formula, symmetry, method, result
Sn3GeS6Se2, "P1, No. 1", r2SCAN meta-GGA, mean Ge–neighbor distance (4 nearest neighbors) 2.261 Å
Mg14SiGeN12, "I222, No. 23", DFT (PBE), mean Ge–neighbor distance (4 nearest neighbors) 1.862 Å
SnSi9Ge2, "Fmm2, No. 42", r2SCAN meta-GGA, mean Ge–neighbor distance (4 nearest neighbors) 2.410 Å
SnGeSi4O12, "C2, No. 5", DFT (PBE), mean Ge–neighbor distance (4 nearest neighbors) 1.762 Å; mean Sn–neighbor distance (4 nearest neighbors) 1.945 Å